Simulation summary

compound  symmetry  system  method  remark  result
wurtzite GaN  No. 186  Ga_i–Ca_Ga complex, net charge 0 e  r²SCAN  such values missed their lab check, which had only other elements  initial-state Ga 2p core-level shift ΔEB with respect to the perfect crystal for the atom at 3.9 Å from the defect centre 0.68 eV
clean Mo(110) surface after addition of 7.2 N/nm²  -  recoil ejection of MoN from the surface, kick along the outward normal to the entire MoN group with the ligands it shares with neighbours, 10 Mo–Mo, 1 Mo–N and 2 N–Mo surface bonds, Mo 1.01 Å beneath the top atom, cell area 0.84 nm², 0 K  r2SCAN molecular dynamics  this method missed its lab check on differences between elements' cohesive energies; it probably has to squeeze past another atom; the threshold for a recoil of one of its atoms alone could be quite different  threshold recoil energy (at which the Mo leaves as Mo) 16.0 eV